Q: What does r2SCAN meta-GGA give for the (10-1) surface of Tb4Zr2N5 in C2/m?
A: The surface energy γ is 1.23 J/m2.